Simulation summary

Compound	Symmetry	Method	Result
NbPdPtRh	I-4m2, No. 119	DFT-r2SCAN	C11 327 GPa; C12 216 GPa; C13 203 GPa; C33 366 GPa; C44 136 GPa; C66 156 GPa
MnNi4Sn	C2/m, No. 12	DFT-r2SCAN	C46 -7.3 GPa
Rb2CdCr2O8·2H2O	P-1, No. 2	DFT-r2SCAN	C11 53.1 GPa; C12 17.5 GPa; C13 39.2 GPa; C22 49.7 GPa; C23 19.4 GPa; C33 63.8 GPa
Ca3N5Y3	P-1, No. 2	DFT-r2SCAN	C45 7.0 GPa; C46 -0.7 GPa; C56 4.3 GPa
AgF6Nb	P-31c, No. 163	DFT-r2SCAN	C11 12.9 GPa; C12 5.3 GPa; C13 9.6 GPa; C33 20.5 GPa; C44 10.5 GPa; C15 -4.2 GPa
Y3Au4Ga7	C2/m	DFT-r2SCAN	C44 48.5 GPa; C55 47.1 GPa; C66 45.6 GPa; C15 0.5 GPa; C25 -16.9 GPa; C35 10.4 GPa
ScSe3Y	C2, No. 5	r²SCAN+rVV10	C46 4.9 GPa
O8RbTaV2	Pnma, No. 62	DFT-r2SCAN	C11 36.7 GPa; C12 9.6 GPa; C13 11.6 GPa; C22 135 GPa; C23 26.9 GPa; C33 48.6 GPa
SrY2O4	Pnma	DFT-r2SCAN	C44 71.8 GPa; C55 61.9 GPa; C66 59.6 GPa
AgAuF4	Fddd, No. 70	DFT-r2SCAN	C11 118 GPa; C12 33.8 GPa; C13 29.8 GPa; C22 41.1 GPa; C23 22.8 GPa; C33 46.7 GPa
Bi3CaLa2	Immm, No. 71	r²SCAN+rVV10	C44 7.1 GPa; C55 43.2 GPa; C66 7.5 GPa
VMo2S4	C2/m	DFT-r2SCAN	C44 86.6 GPa; C55 68.8 GPa; C66 69.2 GPa; C15 -25.6 GPa; C25 4.6 GPa; C35 1.6 GPa
C5H8O5	C2, No. 5	r²SCAN+rVV10	C11 25.0 GPa; C12 11.1 GPa; C13 17.5 GPa; C22 18.6 GPa; C23 9.3 GPa; C33 35.4 GPa
PrAsTe	Pnma	r²SCAN+rVV10	C44 41.0 GPa; C55 36.3 GPa; C66 66.4 GPa
ordered Mg0.5Zn0.5S	Pmn2_1, No. 31	DFT-r2SCAN	C11 106 GPa; C12 53.0 GPa; C13 43.3 GPa; C22 107 GPa; C23 46.6 GPa; C33 113 GPa
La2O6ScTi	P2_1/c, No. 14	r²SCAN+U	C11 292 GPa; C12 131 GPa; C13 129 GPa; C22 186 GPa; C23 153 GPa; C33 235 GPa
SrO	P63/mmc	DFT-r2SCAN	C11 98.3 GPa; C12 78.8 GPa; C13 40.9 GPa; C33 162 GPa; C44 44.6 GPa
B3V	Amm2, No. 38	DFT-r2SCAN	C44 232 GPa; C55 220 GPa; C66 222 GPa
AlCa3	Pnma, No. 62	DFT-r2SCAN	C44 17.6 GPa; C55 17.8 GPa; C66 24.3 GPa
As2CaCrCu	I-4m2, No. 119	DFT-r2SCAN	C11 117 GPa; C12 41.8 GPa; C13 47.8 GPa; C33 72.7 GPa; C44 5.2 GPa; C66 28.5 GPa
β-B2O3	Cmc2_1, No. 36	DFT-r2SCAN	C44 186 GPa; C55 137 GPa; C66 147 GPa
Ba3Sb2Se7	C2/c, No. 15	r²SCAN+rVV10	C46 1.0 GPa
O15Pb5TiZr4	Cm, No. 8	DFT-r2SCAN	C46 10.8 GPa
La4SeS5	Immm	r²SCAN+rVV10	C11 114 GPa; C12 50.6 GPa; C13 44.8 GPa; C22 108 GPa; C23 39.7 GPa; C33 103 GPa